- rhombohedral arsenic, (11-20) face, 9.5 Å thin film: GGA-PBE γ_surf 0.60 J m-2
- D0a AlCu3, (100) face, 4.2 Å thin film: LDA density of states within about 0.2 eV of the Fermi energy 0.427 states/eV per atom
- AlIn2N3 (P3m1), C(N) defect (site 6 of 6), 1 out of 18: r²SCAN lattice parameter a 3.410 Å, c 16.55 Å, average distance from the dopant site to its 4 nearest neighbors 2.092 Å, relative variation of the volume per atom 0.308 %
- Ge2N2O (Cmc21), (010) face, 11.6 Å thin film: GGA-PBE electron affinity χ 4.83 eV
- boron nitride, S(N) defect in a sheet, 1 out of 16: GGA-PBEsol energy of substitution 4.75 eV
- SnP (I4mm), (110) surface, 8.1 Å film: PBEsol+D3 (remark: doubtful: it includes the strain energy of another functional's geometry) γ_surf 0.86 J m-2
- W3Mo2Si10 (C2/m): GGA-PBEsol shortest interatomic distance 2.583 Å
- ordered Ge0.2Si0.8 (R-3m): GGA-PBEsol lattice parameter a 3.874 Å, c 47.38 Å